DFT results

When rock-salt MgO with 1 Be for Mg in 16 formula units ((001) film at 0% biaxial strain, space group R3m, pseudocubic axes a ≤ b) is calculated with DFT (PBEsol) (remark: the same calculation in r2SCAN+rVV10 missed its lab check; r2SCAN+rVV10 missed a lab check of how strain shifts anatase's soft mode), the soft-mode frequency along a is 374 cm-1, the soft-mode frequency along b is 374 cm-1, the soft-mode frequency along c is 374 cm-1, the soft-mode share of the ionic permittivity along a is 0.13, the soft-mode share of the ionic permittivity along b is 0.13 and the soft-mode share of the ionic permittivity along c is 0.13.

We ran ωB97M-V//ωB97X-D3(BJ) on the gas-phase dissociation Hnacnac⁺ → CH3NHCCHC(CH3)NCH3⁺ + CH3 (parent molecule: N,N'-dimethyl-2,4-pentanediimine (enamine)) (remark: not checked against measurements) and found that its dissociation energy at 0 K is 3.23 eV.

We ran HSE06//r2SCAN+rVV10 on the reaction OH(surface) + 1/2 Cl2(g) → Cl(surface) + 1/2 O2(g) + 1/2 H2(g) on silicon (100)-(2×1) whose dimers each hold one OH and one hydrogen, all OH on the same side of the row, after 1.7 OH per nm² are replaced by chlorine (cell area 1.18 nm²) (remark: r2SCAN+rVV10 missed its lab check on metals) and found that its mean reaction energy (from zero up to this coverage) is 1.43 eV.

We ran a mean-field microkinetic model on r2SCAN+rVV10//rev-vdW-DF2 (worse than guessing on published processes) on Ru thermal ALD on Ru(0001) with Ru(DMBD)(CO)3 as the precursor and H2 as the co-reactant (doses: 10 Pa for 2 s then 100 Pa for 10 s, with 5 s purges, dmbd: 2,3-dimethylbutadiene) (remark: this model missed its lab check; the model has no sink for the precursor's carbon, so any that stays limits growth; no sign that the precursor is stable) and found that its highest temperature of the ALD window (scanned from 50 to 400 °C) is 400 °C.

We ran r2SCAN meta-GGA on the Sc-H pair (Sc_Ga–H_i) in GaN (charge +1, Cs symmetry, local vibrational mode: the 5th highest of 5, mostly of atoms other than the defect's H, in a phonon gap) (remark: its lab check passed, but had no case like this) and found that its harmonic wavenumber is 479 cm-1 and its harmonic wavenumber (¹⁵N in place of ¹⁴N at an N 1.02 Å from the defect's H) is 467 cm-1.

When the aqueous cleavage of the Si-F bond of Si(OH)3-F by water (helped by HF) (3 further explicit waters, etchant at 1 mol/L, associative path) is calculated with r2SCAN-D4/SMD//B3LYP-D4 (remark: this method missed its lab check; the change with temperature is unreliable), the log10 of the Eyring rate per bond in s⁻¹ (80 °C, 1 mol/L of etchant) is 1.2.

We ran rev-vdW-DF2 on the SiF adsorbate layer on the Si termination of ZrSi2(021) (axis convention c < a < b) (A = 0.92 nm²) and found that its work function (1.1 per nm²) is 5.12 eV, its mean Bader charge per adsorbate (1.1 per nm²) is -0.27 e, its work function (4.4 per nm²) is 5.73 eV, its mean Bader charge per adsorbate (4.4 per nm²) is -0.19 e, its work function (6.6 per nm²) is 6.00 eV and its mean Bader charge per adsorbate (6.6 per nm²) is -0.22 e.

When an O vacancy (charge +1; the missing O was bonded to 1 In and 2 Zn; nearest metals Zn at 1.9 Å, Zn at 1.9 Å, In at 2.1 Å, Zn at 3.3 Å and Zn at 3.4 Å) in amorphous InZnO_x (In/Zn = 1/2) is calculated with LAK on r2SCAN geometries (remark: not checked against measurements; a learned potential made the glass; this form is never the stable one in HSE06), the standard deviation of the whole ESR pattern from In, Ga and H hyperfine splittings is 57.7 mT, the standard deviation of the whole ESR pattern from In, Ga and H hyperfine splittings (without the nucleus that adds most) is 1.9 mT and the participation ratio of the spin (as a share of a cell of about 160 atoms) is 0.089.

We ran rev-vdW-DF2 with HSE06 band edges on interstitial Ag (Ag_i) in ZrO2 in Pca2_1 (using elemental reference phases for the atomic chemical potentials) (remark: a lower state may be missing; not checked against measurements) and found that its formation energy with Fermi level in mid gap is 5.36 eV and its most stable charge with Fermi level in mid gap is 1 e.

We ran transition-state theory on PBEsol with r2SCAN+rVV10's prefactor on a single Ru atom adsorbed on Cu(110) (remark: the same calculation in r2SCAN+rVV10 missed its lab check on barriers; the adatom is metastable, as it's lower once it enters or rearranges the surface) and found that its rate per path of hopping in the easiest direction (25 °C) is 110000 s⁻¹, its rate per path of hopping in the easiest direction (100 °C) is 3.3e+06 s⁻¹, its rate per path of hopping in the easiest direction (250 °C) is 1.6e+08 s⁻¹ and its rate per path of hopping in the easiest direction (400 °C) is 1.4e+09 s⁻¹.

When AlN in P6_3mc (wurtzite-type, uniaxial tension along [2-1-10] superimposed on a constant 8 GPa hydrostatic pressure, other stresses relaxed, stress and strain excluding the hydrostatic preload) is calculated with r2SCAN meta-GGA, the transverse strain (along [0001], at 13.8% tensile strain) is -5.1 %, the transverse strain (along [0001], at 14.4% tensile strain) is -5.7 % and the transverse strain (along [0001], at 14.7% tensile strain) is -6.3 %.

We ran HSE06 hybrid DFT on an O vacancy holding one H (charge 0; as H on metal; the missing O was bonded to 1 In and 3 Ga; nearest metals Ga at 1.7 Å, In at 2.2 Å, Ga at 2.3 Å, Ga at 2.4 Å and Ga at 3.0 Å) in amorphous In-Ga-Zn-O (In:Ga:Zn = 1:3:2) (remark: not checked against measurements; a learned potential made the glass) and found that its energy relative to the mean of the two neighbouring charge states (positive if this form is never stable) is 1.21 eV.

We ran r2SCAN on r2SCAN+rVV10 geometries on a surface Ir atom (bonded to 9 Ir, and to C of the adsorbate; 1.1 Å below the adsorbate-free surface's top heavy atom) beside intact adsorbed acetylacetone (enol) on Ir(111) surface with a 1/4 ML (2×2) oxygen overlayer in fcc hollow sites (coverage 0.98 × 10¹⁴ cm⁻²) (remark: a bond of the surface opens) and found that its Bader charge of Ir (ground state) is 0.06 e and its Bader charge of Ir (with the core hole, counting its charge) is -0.11 e.

We ran ωB97X-D3(BJ) on gaseous GeF2I2⁻ (doublet, anion of: difluorodiiodogermane) and found that its Ge-F distance (center to ligand) is 1.769 Å, its Ge-I distance (center to ligand) is 2.717 Å, its F-Ge-F angle is 99 degrees, its F-Ge-I angle is 100 degrees and its I-Ge-I angle is 149 degrees.

We ran optB86b-vdW on r2SCAN geometries on Mo diffusion by exchange with a vacancy in Ti2AlN in P6_3/mmc (on the Al sublattice, in a pair with one Al vacancy) (remark: not checked against measurements) and found that its solute-vacancy binding energy (positive if they attract) is 0.01 eV.

When SiO2 in P3_121 (alpha-quartz form, pure shear stress on (0001) along [-12-10], cell otherwise relaxed) is calculated with r2SCAN meta-GGA (remark: the indices depend on the axes' setting, which may be turned 180° about c from the usual one; past the peak, where the crystal may have given way; past the first instability in r2SCAN), the strain normal to the plane (at 14.9% shear strain) is -1.4 %.

When substitutional Ag on the Al site (AgAl) in sapphire (Al2O3) (charge-state-specific ground-state geometry) is calculated with HSE06 hybrid DFT (remark: the supercell may bias an open shell's anisotropy; not checked against measurements), the lowest principal value of the elastic dipole (positive if it expands the crystal) (charge 0) is 13.4 eV, the middle principal value of the elastic dipole (positive if it expands the crystal) (charge 0) is 15.3 eV and the highest principal value of the elastic dipole (positive if it expands the crystal) (charge 0) is 15.3 eV.

We ran transition-state theory on r2SCAN+rVV10 on the reaction SiH2Cl2(g) + Cl* → H* + SiHCl3(g) (exchange with a surface group; the two bonds swap partners) at a surface Ge atom on (110) face of germanium capped with chlorine atoms (surface supercell of 1.36 nm²) (remark: not checked against measurements; includes the strain of a crowded layer) and found that its log10 of the rate of crossing the barrier in s⁻¹ (from the gas at 1 Torr, per free site, 300 °C) is -14.8, its log10 of the rate of crossing the barrier in s⁻¹ (from the gas at 1 Torr, per free site, 400 °C) is -12.5, its log10 of the rate of crossing the barrier in s⁻¹ (from the gas at 1 Torr, per free site, 500 °C) is -10.7, its log10 of the rate constant of crossing the barrier in s⁻¹ (from the adsorbed state, 300 °C) is -6.8, its log10 of the rate constant of crossing the barrier in s⁻¹ (from the adsorbed state, 400 °C) is -4.2 and its log10 of the rate constant of crossing the barrier in s⁻¹ (from the adsorbed state, 500 °C) is -2.3.

When a freestanding 0.65 nm thick membrane with (100) surface orientation, made of TiSi in Pnma (8 atomic layers, Ti termination top and bottom, bulk-truncated d12(Ti–Si) = 0.86 Å) is calculated with r2SCAN meta-GGA (remark: this method missed its lab check on elements' work functions), the work function is 2.97 eV.

When an O vacancy with added NH near the interface of amorphous HfO2 on amorphous In2O3 (distance from interface 1 into the amorphous HfO2: 5.4 Å) is calculated with HSE06 hybrid DFT (remark: one site in one model; a nearby site is lower; a lower state of another sort isn't counted; a lower structure may be missing; the passivant doesn't stay bonded at the defect; includes a wider rearrangement of the stack; not checked against measurements), the binding energy (positive if bound) relative to a free NH radical (charge +2 before and after) is 2.83 eV, the binding energy (positive if bound) relative to a free NH radical (Fermi level at the VBM of amorphous In2O3) is 5.62 eV and the binding energy (positive if bound) relative to a free NH radical (Fermi level at mid-gap of amorphous In2O3) is 3.58 eV.

We ran ωB97M-V//ωB97X-D3(BJ) on the gas-phase dissociative ionization e⁻ + SnH2Me2 → SnHMe2 + H⁺ + 2 e⁻ (remark: not checked against measurements) and found that its thermochemical threshold energy at 0 K is 16.69 eV.

When the gas-phase formation of SiBr3CH3 and Al(CH3)2Br from SiBr4 and Al(CH3)3 via ligand exchange is calculated with ωB97M-V//ωB97X-D3(BJ), the Eckart tunneling factor at the highest transition state (100 °C) is 1, the Eckart tunneling factor at the highest transition state (200 °C) is 1, the Eckart tunneling factor at the highest transition state (300 °C) is 1 and the Eckart tunneling factor at the highest transition state (400 °C) is 1.

When the gas-phase reaction Ga(iPr)3 + H2O → Ga(iPr)2(OH) + C3H8 is calculated with transition-state theory on ωB97M-V//PBE0-D3(BJ) (remark: not checked against measurements; the barrier from the reactants' complex may be much higher), the log10 of the rate per molecule in s⁻¹ under 100 Pa of the co-reactant (200 °C) is -2.3, the log10 of the rate per molecule in s⁻¹ under 100 Pa of the co-reactant (300 °C) is -1.5 and the log10 of the rate per molecule in s⁻¹ under 100 Pa of the co-reactant (400 °C) is -0.9.

We ran r2SCAN meta-GGA on the O-Si pair (OAs–SiAl) in AlAs (charge +1, C3v symmetry, local vibrational mode: the 3rd highest of 5, in a phonon gap) (remark: its lab check passed, but had no case like this) and found that its isotope shift of the harmonic wavenumber (¹⁸O in place of ¹⁶O at the defect's O) is -9.5 cm-1.

We ran rev-vdW-DF2//r2SCAN+rVV10 on the etch step *TiBr + *Br → TiBr2(g) (the Ti is an adatom, and takes Br from the terrace) on Ti(0001) with a terrace Br coverage of 3.4 nm⁻² (cell area 1.19 nm²) (remark: not checked against measurements; a higher saddle may lie on the way; its electronic state is in doubt; r2SCAN+rVV10's magnetism here may be an artefact; the open-shell product is less sure) and found that its overall barrier (largest rise from any state to a later one, desorption included) is 5.16 eV.

We ran r2SCAN meta-GGA on an O atom (bonded to 1 In, 1 Ga and 2 Zn; 3.40 Å from the defect) at an O vacancy holding one H (charge +1; as H on metal; the missing O was bonded to 2 In and 1 Zn; nearest metals In at 1.8 Å, Zn at 1.9 Å, In at 2.1 Å, In at 3.3 Å and Zn at 3.4 Å) in amorphous In-Ga-Zn-O (In:Ga:Zn = 3:1:1) (remark: not checked against measurements; a learned potential made the glass; includes a lasting rearrangement of the glass; without the cell's charged background, about 0.2 eV higher per unit of positive charge; with the core hole its sign may differ) and found that its initial-state O 1s binding-energy shift (relative to its element's mean in the defect-free film) is 0.52 eV and its initial-state O 1s binding-energy shift (relative to the same atom without the defect) is -0.30 eV.

We ran rev-vdW-DF2//r2SCAN+rVV10 on a neutral Ge atom on Si's site in Si(001)-(2×1)-Br surface (surface supercell of 2.36 nm²) (remark: r2SCAN+rVV10 missed its lab check) and found that its segregation energy from the ninth atomic layer to the sixth atomic layer (negative if favourable) is 0.00 eV.

When a stack of Al2O3 on GaN(0001) (interface 1, the Ga face, (0001), of GaN against Al2O3) is calculated with TASK (remark: one small model of the interface; the same calculation in HSE06 missed its lab check), the valence band offset (VBM of GaN less that of amorphous Al2O3) is 0.27 eV and the conduction band offset (CBM of amorphous Al2O3 less that of GaN) is 2.74 eV.

We ran scalar-relativistic r2SCAN on the isolated neutral Li–Ir diatomic system (lowest-lying state found, unrestricted orbitals) and found that its net number of unpaired spins (0.4 Å apart) is 0.00, its net number of unpaired spins (0.45 Å apart) is 0.00, its net number of unpaired spins (0.5 Å apart) is 0.00, its net number of unpaired spins (0.6 Å apart) is 0.00, its net number of unpaired spins (0.7 Å apart) is 0.00 and its net number of unpaired spins (0.8 Å apart) is 0.00.

We ran r2SCAN+rVV10 on AlN in the flat-layer P6_3/mmc-type hexagonal structure (planarity imposed), 4.17% of cation sites occupied by La (fully relaxed, single Al46La2N48 SQS) and found that its effective coordination number of Al is 4.5, its mean bond length of Al is 1.948 Å, its effective coordination number of La is 5.0, its mean bond length of La is 2.288 Å, its effective coordination number of N is 4.3 and its mean bond length of N is 1.949 Å.

We ran scalar-relativistic r2SCAN on the isolated neutral Sc–Pb diatomic system (minimum-energy electronic state among those found) and found that its highest occupied orbital energy (0.7 Å apart) is -3.23 eV, its highest occupied orbital energy (0.8 Å apart) is -3.40 eV, its highest occupied orbital energy (0.9 Å apart) is -3.60 eV, its highest occupied orbital energy (1 Å apart) is -3.71 eV, its highest occupied orbital energy (1.1 Å apart) is -3.63 eV and its highest occupied orbital energy (1.2 Å apart) is -4.08 eV.

When a Zn atom (neighbours O at 1.92, 1.97 and 2.03 Å; nearest metal Ga at 2.87 Å; 3.82 Å from the defect) at an O vacancy holding one H (charge 0; as H on metal; the missing O was bonded to 1 Ga and 3 Zn; nearest metals Ga at 1.6 Å, Zn at 1.8 Å, Zn at 2.2 Å, Zn at 3.7 Å and Zn at 3.8 Å) in amorphous InGaZnO4 with a low mass density of 4.75 g cm⁻³ is calculated with LAK on r2SCAN geometries (remark: a learned potential made the glass; this form is never the stable one in HSE06), the net s spin on the atom (in its PAW sphere) is 0.027 electrons, the net p spin on the atom (in its PAW sphere) is 0.033 electrons and the net d spin on the atom (in its PAW sphere) is 0.017 electrons.